{"compound": "nickel orthosilicate", "space_group": "Fd-3m, cubic", "method": "HSE", "computed minimum direct energy gap [eV]": 4.97}
{"compound": "CsNaLaF5", "space_group": "C2/c", "method": "r²SCAN", "electron band mass [m_0]": 0.60}
{"compound": "PtRhTe3", "space_group": "R-3m, rhombohedral", "method": "r²SCAN+rVV10", "imaginary part of the interband dielectric function at 3 eV": 11, "imaginary part of the interband dielectric function at 5 eV": 6.2}
{"compound": "La2Zn2In3", "space_group": "Cmcm, orthorhombic", "method": "r²SCAN", "formation energy per atom [eV atom⁻¹]": -0.54}
{"compound": "Sr3Ag3Zn", "space_group": "C2/m, monoclinic", "method": "r²SCAN", "Sr 4d partial density of states at the Fermi level per eV per Sr atom": 0.58, "Ag 4d partial density of states at the Fermi level per eV per Ag atom": 0.024, "Zn 3d partial density of states at the Fermi level per eV per Zn atom": 0.004}
{"compound": "Cu12Zn3Si", "space_group": "P4/mmm, tetragonal", "method": "r²SCAN", "number of electrons in occupied 3d states per Cu atom": 9.8, "band center ε_3d − E_F of occupied Cu states [eV]": -3.35, "number of electrons in occupied 3d states per Zn atom": 10, "band center ε_3d − E_F of occupied Zn states [eV]": -7.75, "number of electrons in occupied 3p states per Si atom": 3.5, "band center ε_3p − E_F of occupied Si states [eV]": -4.46}
{"compound": "TlYGeS4", "space_group": "P2_1/m, monoclinic", "method": "r²SCAN + SOC", "valence-band spin splitting Δ_v [meV]": 0.00, "spin-splitting parameter α of the valence band [eV Å]": 0.00, "SOC-induced conduction-band spin splitting [meV]": 0.00, "spin-splitting strength α in the conduction band [eV Å]": 0.00}
{"compound": "ZrNbAs", "space_group": "Pmmn", "method": "r²SCAN", "Zr 4d partial density of states at the Fermi level per eV per Zr atom": 0.75, "Nb 4d partial density of states at the Fermi level per eV per Nb atom": 0.61, "As 4s partial density of states at the Fermi level per eV per As atom": 0.012, "As 4p partial density of states at the Fermi level per eV per As atom": 0.098}
{"compound": "Ce3O4Te", "space_group": "P4/mmm, tetragonal", "method": "HSE", "computed electronic band gap [eV]": 0.36}
{"compound": "C30H30N6O4", "space_group": "P-1, triclinic", "method": "r²SCAN+rVV10", "formation energy per atom [eV atom⁻¹]": -0.07}
{"compound": "CrAsO4", "space_group": "Imma", "method": "r²SCAN+U", "G [GPa]": 63.7, "Young's modulus of elasticity [GPa]": 159, "Poisson ratio": 0.24, "ρ [g cm⁻³]": 4.13, "bulk modulus −V(∂P/∂V) [GPa]": 102, "universal anisotropy": 0.35}
{"compound": "Hf4Co2Al5", "space_group": "P2/m, monoclinic", "method": "r²SCAN", "electronic density of states at the Fermi level N(E_F) [per eV per atom]": 0.36}
{"compound": "MnPd2Zn", "space_group": "I4/mmm, tetragonal", "method": "r²SCAN", "imaginary part of the interband dielectric function at 0.5 eV": 26, "imaginary part of the interband dielectric function at 0.75 eV": 51, "imaginary part of the interband dielectric function at 1 eV": 44, "imaginary part of the interband dielectric function at 1.25 eV": 43, "imaginary part of the interband dielectric function at 1.5 eV": 41, "imaginary part of the interband dielectric function at 2 eV": 28}
{"compound": "Mn2ScInO6", "space_group": "R3, rhombohedral", "method": "r²SCAN+U", "magnitude of C_Q(In) [MHz]": 95.3, "position of the highest-frequency peak in the indium NQR spectrum [MHz]": 15.9}
{"compound": "Ba2CeInSe5", "space_group": "Cmc2_1, orthorhombic", "method": "r²SCAN+rVV10", "valence band edge splitting ΔE_v between spin channels [eV]": 1.37, "energy of the other spin channel's band edge above the conduction band minimum [eV]": 0.02}
{"compound": "K3Nd2SbTe6", "space_group": "C2/m, monoclinic", "method": "r²SCAN+rVV10", "remark": "4f levels left out", "computed electronic band gap [eV]": 2.02}
{"compound": "RbRuCl6", "space_group": "Cccm", "method": "r²SCAN+rVV10", "hull distance [meV per atom]": 25, "cohesive energy per atom [eV atom⁻¹]": 3.08, "ρ [g cm⁻³]": 2.94}
{"compound": "LaMgCrSnO6", "space_group": "Pc, monoclinic", "method": "r²SCAN+U", "C46 [GPa]": 1.3}
{"compound": "Cs2Y7CBr18", "space_group": "R-3, rhombohedral", "method": "r²SCAN+rVV10", "mean atomic volume [Å^3/atom]": 31.4}
{"compound": "Tl2ScNb6Cl18", "space_group": "R-3, rhombohedral", "method": "r²SCAN", "μ_0M_s [T]": 0.018}
{"compound": "Ca2(O2)F5", "space_group": "Cmmm", "method": "r²SCAN shifted to the HSE06 gap", "computed absorption edge offset above E_g [eV]": 0.05, "energy at which direct absorption first reaches 10 per micrometre [eV]": 1.95}
{"compound": "CaAtF", "space_group": "P4/nmm, tetragonal", "method": "r²SCAN+rVV10 shifted to the HSE06 gap", "RI (long-wavelength limit)": 2.06, "ion-clamped dielectric constant": 4.24, "refractive index at 589 nm": 2.14, "Δn(λ → ∞)": 0.124, "birefringence value (Δn) at λ = 589 nm": 0.150, "V-number": 19}
{"compound": "Fr2RbAmCl6", "space_group": "Fm-3m", "method": "r²SCAN+rVV10", "nearest-neighbour Am–Cl distance [Å]": 2.69, "nearest-neighbour Rb–Cl distance [Å]": 3.05, "nearest-neighbour Fr–Cl distance [Å]": 4.06}
{"compound": "La3RhGa", "space_group": "C2/m, monoclinic", "method": "r²SCAN", "magnetic moment on the rhodium atom [μ_B]": 0.04}